Relaxed structures from a DFT study of these cases:
- interstitial P in Ni2Al3 (P-3m1)
- a neutral Al vacancy in Ni2Al3 (P-3m1); the lowest of the inequivalent Al sites
- P trapped at a vacancy of Al in Ni2Al3 (P-3m1); the lowest of the inequivalent Al sites
- a neutral Ni vacancy in Ni2Al3 (P-3m1)
- P trapped at a vacancy of Ni in Ni2Al3 (P-3m1)
- P migration by the interstitial mechanism in Ni2Al3 (P-3m1); at rest P takes a site of Al and pushes that atom out

They can include metastable forms, forms that only their symmetry keeps from distorting, and reference structures, such as a clean host or a free molecule. Many lattices were held, and may come from another functional. Learned potentials proposed many of the starting structures, and made any amorphous part.

A supercell (54 Al, 36 Ni and 1 P atoms), relaxed in r2SCAN:
91
Lattice="-6.0015 3.465 -9.7319 -6.0015 -3.465 9.7319 0 6.93 9.7319" pbc="T T T"
Al -5.999 3.474 -4.856
Ni -8 2.309 -4.159
Ni -4.013 2.303 -4.131
Ni -5.999 5.776 -4.144
Al -9.993 1.152 -3.166
Al -6.006 1.151 -3.166
Al -8.001 4.634 -3.162
Al -6.01 8.079 -3.162
Al -1.999 1.131 -3.146
Al -4.02 4.633 -3.146
Al -4.003 2.308 -1.711
Al -7.999 2.36 -1.739
Al -5.993 5.772 -1.708
Ni -9.913 1.105 -0.714
Ni -6.086 1.106 -0.714
Ni -1.998 1.156 -0.712
Ni -8 4.616 -0.721
Ni -3.999 4.62 -0.712
Ni -5.995 8.089 -0.721
Al -9.986 3.459 -0.016
Al -6.014 3.459 -0.015
Ni -3.984 2.319 0.703
Ni -6.002 5.777 0.709
Ni -8 2.123 0.761
Al -1.998 1.141 1.703
Al -10.178 1.259 1.73
Al -5.823 1.258 1.73
Al -8 4.646 1.689
Al -4.012 4.628 1.703
Al -6.022 8.073 1.69
Al -8.001 0 2.321
Al -3.943 2.343 3.183
Al -0.054 2.343 3.184
Al -8 2.441 3.189
Al -1.998 5.71 3.183
Al -5.997 5.774 3.151
Al -4.112 9.176 3.189
Ni -9.944 1.123 4.129
Ni -6.057 1.123 4.129
Ni -8 4.632 4.144
Ni -6.01 8.08 4.144
Ni -1.999 1.156 4.155
Ni -3.999 4.62 4.154
Al -4 0.009 4.875
Al -10.007 3.461 4.876
Al -5.993 3.461 4.875
Al -1.999 3.465 4.892
Al -8 6.93 4.861
Al -3.992 6.927 4.874
Al -8 0.001 5.079
Ni -5.986 -1.162 5.601
Ni -8 2.327 5.602
Ni -4 2.311 5.588
Ni -9.999 5.777 5.573
Ni -6.001 5.776 5.573
Ni -1.999 5.776 5.588
Al -5.979 1.167 6.586
Al -8 4.628 6.566
Al -3.988 4.615 6.57
Al -5.996 -1.158 8.02
Al -8 2.316 8.021
Al -4.007 2.307 8.025
Al -10.043 5.751 7.993
Al -5.957 5.751 7.994
Al -1.998 5.784 8.024
Ni -6 1.155 9.02
Ni -4.003 4.623 9.011
Ni -8 4.722 9.019
P -8 6.93 9.402
Al -8.001 0 9.694
Al -10.002 3.481 9.717
Al -5.998 3.481 9.717
Al -1.998 3.466 9.727
Al -11.989 6.922 9.718
Al -4.012 6.921 9.717
Ni -6.015 -1.146 10.435
Ni -8 2.293 10.435
Ni -3.996 2.312 10.441
Ni -1.998 5.773 10.441
Ni -9.839 5.869 10.493
Ni -6.162 5.869 10.493
Al -5.986 1.163 11.435
Al -3.977 4.608 11.422
Al -8 4.416 11.463
Al -4.002 2.309 12.883
Al -5.887 5.711 12.921
Al -1.998 5.779 12.883
Ni -6 1.156 13.886
Ni -3.989 4.615 13.876
Ni -8 4.687 13.861
Al -6.008 3.462 14.607

A supercell (54 Al, 36 Ni and 1 P atoms), relaxed in r2SCAN:
91
Lattice="-6.0015 3.465 -9.7319 -6.0015 -3.465 9.7319 0 6.93 9.7319" pbc="T T T"
Al -6 3.467 -4.852
Ni -4.013 2.312 -4.151
Ni -5.99 5.769 -4.175
Ni -8.008 2.308 -4.143
Al -1.997 1.132 -3.153
Al -7.998 4.622 -3.161
Al -4.024 4.634 -3.186
Al -6 8.082 -3.162
Al -9.993 1.15 -3.138
Al -6.017 1.152 -3.147
Al -3.992 2.333 -1.722
Al -7.993 2.361 -1.706
Al -5.986 5.768 -1.715
Ni -10.011 1.162 -0.673
Ni -5.986 1.173 -0.729
Ni -2.001 1.161 -0.713
Ni -8 4.622 -0.716
Ni -4.004 4.622 -0.716
Ni -6.001 8.084 -0.716
Al -6.024 3.465 0.005
Al -4.011 6.951 0.005
Ni -3.991 2.32 0.704
Ni -6.004 5.777 0.712
Ni -8.094 2.168 0.801
P -10.161 1.248 1.646
Al -2.019 1.145 1.707
Al -5.865 1.219 1.688
Al -4.006 4.623 1.705
Al -8.007 4.678 1.698
Al -6.053 8.062 1.698
Al -8.049 0.028 2.363
Al -3.976 2.331 3.173
Al -7.928 2.489 3.191
Al -5.993 5.771 3.162
Al -4.117 9.087 3.191
Ni -9.924 1.11 3.965
Ni -6.055 1.122 4.117
Ni -1.991 1.157 4.145
Ni -7.999 4.643 4.163
Ni -3.998 4.618 4.153
Ni -6.019 8.072 4.163
Al -3.998 0.009 4.878
Al -10.003 3.464 4.879
Al -5.984 3.467 4.902
Al -2.002 3.466 4.879
Al -8.005 6.933 4.883
Al -3.994 6.914 4.903
Al -8.003 0.001 5.079
Ni -5.988 -1.162 5.6
Ni -8.01 2.321 5.58
Ni -3.994 2.309 5.587
Ni -10.003 5.782 5.588
Ni -6.003 5.776 5.585
Ni -1.996 5.77 5.587
Al -5.979 1.165 6.579
Al -8.007 4.636 6.585
Al -3.991 4.615 6.57
Al -6.017 -1.145 8.021
Al -8.017 2.292 8.01
Al -4.002 2.318 8.018
Al -10.041 5.743 8.027
Al -5.949 5.746 8.01
Al -2.007 5.773 8.018
Ni -6.007 1.154 9.02
Ni -8.009 4.599 9.004
Ni -3.998 4.619 9.011
Al -7.967 6.91 9.376
Al -7.995 -0.004 9.732
Al -3.994 0.039 9.688
Al -5.995 3.473 9.718
Al -2.001 3.467 9.718
Al -4.003 6.922 9.718
Al -0.029 6.907 9.688
Ni -8.006 2.298 10.436
Ni -4.002 2.318 10.445
Ni -2.006 5.773 10.445
Ni -5.956 -1.18 10.463
Ni -6.079 5.82 10.484
Ni -9.925 5.928 10.534
Al -6.002 1.178 11.439
Al -7.988 4.471 11.42
Al -3.979 4.609 11.429
Al -6.04 -1.132 12.885
Al -8.007 2.278 12.905
Al -4.006 2.318 12.896
Al -5.889 5.71 12.916
Al -2.009 5.777 12.896
Ni -8 4.683 13.849
Ni -5.998 1.146 13.877
Ni -3.992 4.616 13.893
Al -6.007 3.459 14.609

A supercell (53 Al, 36 Ni and 1 P atoms), relaxed in r2SCAN:
90
Lattice="-6.0015 3.465 -9.7319 -6.0015 -3.465 9.7319 0 6.93 9.7319" pbc="T T T"
Al -5.998 3.463 -9.721
Al -5.987 3.457 -4.844
Ni -8.003 2.312 -4.153
Ni -6.004 5.775 -4.153
Ni -3.915 2.261 -4.111
Al -9.994 1.146 -3.153
Al -6.012 1.146 -3.153
P -2.001 1.156 -3.167
Al -8.003 4.621 -3.155
Al -3.998 4.633 -3.153
Al -5.989 8.082 -3.153
Al -8.004 2.311 -1.711
Al -4.022 2.322 -1.716
Al -6.003 5.776 -1.711
Ni -2.002 1.156 -0.822
Ni -10.009 1.156 -0.716
Ni -5.998 1.156 -0.716
Ni -8.003 4.621 -0.716
Ni -4 4.617 -0.716
Ni -6.005 8.09 -0.716
Al -8.004 0.002 0.003
Al -4.006 -0.002 0.011
Al -9.999 3.468 0.009
Al -6.008 3.469 0.008
Al -2.001 3.471 0.011
Al -8.003 6.925 0.009
Al -4.003 6.931 0.003
Ni -8.003 2.309 0.716
Ni -3.992 2.305 0.697
Ni -6.001 5.777 0.716
Al -10.006 1.153 1.713
Al -6 1.153 1.712
Al -2.002 1.156 1.684
Al -8.003 4.621 1.706
Al -3.999 4.62 1.712
Al -6.001 8.089 1.713
Al -8.003 2.322 3.149
Al -6.012 5.77 3.149
Al -3.988 2.302 3.151
Ni -8.002 4.62 4.149
Ni -10.009 1.153 4.155
Ni -5.998 1.153 4.155
Ni -2.002 1.156 4.153
Ni -3.998 4.618 4.155
Ni -6.003 8.091 4.155
Al -8.003 0.041 4.816
Al -4.037 6.911 4.816
Al -4.019 -0.008 4.887
Al -10.004 3.465 4.867
Al -6.002 3.465 4.867
Al -2.002 3.485 4.887
Al -8.003 6.931 4.867
Ni -6.09 -1.204 5.621
Ni -8.003 2.317 5.582
Ni -4.002 2.31 5.579
Ni -9.998 5.773 5.581
Ni -6.007 5.772 5.582
Ni -2.002 5.876 5.621
Al -6.006 1.168 6.579
Al -8.003 4.621 6.581
Al -4.015 4.617 6.579
Al -5.982 -1.143 8.016
Al -8.003 2.317 8.029
Al -4.002 2.31 8.022
Al -9.998 5.773 8.028
Al -6.008 5.772 8.028
Al -2.001 5.752 8.017
Ni -6.004 1.151 9.016
Ni -8.003 4.621 9.025
Ni -3.999 4.624 9.016
Al -6.002 3.465 9.736
Ni -6.012 -1.16 10.429
Ni -4.003 2.312 10.448
Ni -2.001 5.787 10.429
Ni -8.003 2.318 10.457
Ni -9.998 5.772 10.457
Ni -6.008 5.772 10.457
Al -6.006 1.155 11.445
Al -4.003 4.624 11.444
Al -8.004 4.621 11.457
Al -6.017 -1.163 12.883
Al -8.004 2.301 12.897
Al -3.992 2.305 12.881
Al -10.013 5.781 12.897
Al -5.994 5.781 12.897
Al -2.002 5.793 12.883
Ni -6.008 1.153 13.887
Ni -8.003 4.621 13.945
Ni -4.002 4.626 13.887
Al -5.967 3.445 14.548

A supercell (53 Al, 36 Ni and 1 P atoms), relaxed in r2SCAN:
90
Lattice="-6.0015 3.465 -9.7319 -6.0015 -3.465 9.7319 0 6.93 9.7319" pbc="T T T"
Al -6.001 3.464 -4.842
Ni -8.007 2.305 -4.138
Ni -3.994 2.305 -4.138
Ni -6.001 5.781 -4.138
Al -10.008 1.15 -3.168
Al -1.993 1.15 -3.168
Al -6.001 8.091 -3.168
Al -6.001 1.154 -3.146
Al -8.001 4.619 -3.146
Al -4 4.619 -3.146
Al -8.014 2.301 -1.706
Al -3.987 2.301 -1.705
Al -6.001 5.79 -1.705
Ni -10.098 1.099 -0.705
Ni -1.904 1.098 -0.705
Ni -6.001 1.155 -0.711
Ni -8.001 4.619 -0.711
Ni -4.001 4.619 -0.711
Ni -6.001 8.196 -0.705
Al -8.016 -0.001 0
P 0.001 -0.001 0
Al -6.001 3.464 -0.01
Al -1.993 3.451 0
Al -7.994 6.942 0
Al -4.008 6.942 0
Ni -8.011 2.303 0.714
Ni -3.991 2.304 0.714
Ni -6.001 5.785 0.714
Al -6.001 1.148 1.708
Al -9.975 1.17 1.746
Al -2.027 1.169 1.746
Al -8.007 4.622 1.708
Al -3.995 4.622 1.708
Al -6.001 8.053 1.746
Al -7.988 2.317 3.163
Al -4.014 2.317 3.163
Al -6.001 5.758 3.163
Ni -6.001 1.154 4.148
Ni -8.001 4.619 4.148
Ni -4 4.619 4.148
Ni -10.004 1.153 4.164
Ni -1.998 1.153 4.165
Ni -6.001 8.086 4.164
Al -8.001 0 4.866
Al -4.001 0 4.866
Al -10.001 3.464 4.866
Al -6.001 3.464 4.866
Al -2.001 3.464 4.866
Al -8.001 6.928 4.866
Al -4.001 6.928 4.866
Ni -6.001 -1.158 5.567
Ni -8.001 2.309 5.583
Ni -4 2.309 5.583
Ni -10.004 5.775 5.567
Ni -6.001 5.774 5.583
Ni -1.998 5.775 5.567
Al -6.001 1.169 6.569
Al -7.988 4.611 6.569
Al -4.014 4.611 6.569
Al -6.001 -1.125 7.985
Al -8.007 2.306 8.024
Al -3.995 2.306 8.024
Al -9.975 5.759 7.985
Al -6.001 5.78 8.024
Al -2.026 5.758 7.985
Ni -6.001 1.143 9.018
Ni -8.011 4.624 9.018
Ni -3.99 4.625 9.018
Al -4.008 -0.014 9.732
Al -6.001 3.464 9.742
Al -3.986 6.929 9.732
Ni -6.001 -1.267 10.437
Ni -8.001 2.309 10.442
Ni -4.001 2.31 10.442
Ni -10.098 5.83 10.437
Ni -6.001 5.773 10.443
Ni -1.903 5.83 10.437
Al -6.001 1.139 11.437
Al -8.015 4.626 11.437
Al -3.987 4.627 11.437
Al -6.001 -1.164 12.9
Al -8.001 2.309 12.877
Al -4 2.309 12.877
Al -10.008 5.778 12.899
Al -6.001 5.774 12.877
Al -1.993 5.778 12.9
Ni -6.001 1.147 13.869
Ni -8.008 4.622 13.869
Ni -3.994 4.622 13.869
Al -6.001 3.464 14.573

A supercell (54 Al, 35 Ni and 1 P atoms), relaxed in r2SCAN:
90
Lattice="-6.0015 3.465 -9.7319 -6.0015 -3.465 9.7319 0 6.93 9.7319" pbc="T T T"
Al -6.094 3.518 -4.968
Ni -7.985 2.301 -4.152
Ni -5.986 5.764 -4.152
P -4.002 2.31 -4.12
Al -10.004 1.148 -3.158
Al -8.01 4.623 -3.154
Al -5.997 8.088 -3.158
Al -8.036 2.34 -1.696
Al -6.045 5.788 -1.696
Al -4.002 2.309 -1.634
Ni -10.004 1.158 -0.716
Ni -5.989 1.163 -0.731
Ni -2.015 1.162 -0.732
Ni -8.005 4.621 -0.708
Ni -4.002 4.603 -0.732
Ni -6.005 8.083 -0.716
Al -10.004 3.467 0.01
Al -6.012 3.47 0.024
Al -8.005 6.929 0.011
Ni -8.005 2.304 0.724
Ni -4.002 2.31 0.735
Ni -5.999 5.779 0.724
Al -10.004 1.16 1.706
Al -6.001 1.156 1.707
Al -2.003 1.155 1.707
Al -8.013 4.626 1.71
Al -4.002 4.618 1.706
Al -6.006 8.082 1.707
Al -7.979 2.329 3.151
Al -4.002 2.31 3.151
Al -6.007 5.744 3.151
Ni -5.961 1.179 4.144
Ni -2.042 1.179 4.145
Ni -7.997 4.617 4.148
Ni -4.002 4.572 4.145
Ni -10.003 1.097 4.19
Ni -5.951 8.114 4.191
Al -7.911 0.053 4.763
Al -10.003 3.479 4.838
Al -4.002 6.823 4.763
Al -8.015 6.923 4.838
Al -4.001 -0.007 4.889
Al -6.008 3.468 4.888
Al -1.995 3.468 4.889
Ni -6.019 -1.163 5.579
Ni -8.019 2.299 5.58
Ni -4.002 2.31 5.586
Ni -10.004 5.775 5.579
Ni -6.001 5.794 5.58
Ni -2.002 5.794 5.579
Al -5.996 1.159 6.577
Al -10.003 1.327 6.626
Al -8.008 4.623 6.574
Al -4.002 4.613 6.578
Al -6.152 7.998 6.627
Al -5.969 -1.124 8.035
Al -7.96 2.324 8.036
Al -4.002 2.31 8.026
Al -5.993 5.731 8.036
Al -2.011 5.73 8.036
Al -10.004 5.775 8.009
Ni -6 1.156 9.024
Ni -8 4.618 9.016
Ni -4.002 4.618 9.024
Al -10.004 3.461 9.716
Al -6 3.464 9.743
Al -8 6.932 9.716
Al -7.993 0.005 9.757
Al -4.002 6.919 9.757
Ni -10.003 5.774 10.408
Ni -6 -1.161 10.455
Ni -8.007 2.314 10.456
Ni -4.002 2.31 10.451
Ni -6.008 5.776 10.456
Ni -1.995 5.776 10.456
Al -5.992 1.16 11.442
Al -7.999 4.617 11.439
Al -4.002 4.608 11.442
Al -10.003 5.775 12.777
Al -6.027 -1.136 12.883
Al -7.998 2.278 12.883
Al -4.001 2.31 12.886
Al -5.973 5.787 12.883
Al -2.03 5.786 12.883
Ni -6.008 1.151 13.879
Ni -8.053 4.649 13.922
Ni -4.002 4.626 13.88
Al -5.99 3.458 14.569
Al -7.853 4.533 16.358
Al -6.005 3.466 19.448
